compound; space group; method; remark; formation energy [eV/atom]
SiGe3; R3m, #160; r2SCAN; -; 0.0
InCd2PN4; Pmn2_1, #31; MACE-MPA-0 (machine-learned potential); -; -0.1
AuCdSr2; Amm2, #38; PBEsol; -; -0.5
SnNa2K2O4; C2/m, #12; HSE06; -; -1.4
VW3; Immm; HSE06; doubtful: it includes the strain energy of another functional's geometry; -0.1
Ag4TiSe4; I-42m; PET-OMAD-S+D3(BJ) (machine-learned potential); -; -0.3
ZrSnPt6; Fm-3m; r2SCAN; -; -0.7
AuAlSeTe; I212121; PET-MAD-S 1.6 (machine-learned potential); -; -0.5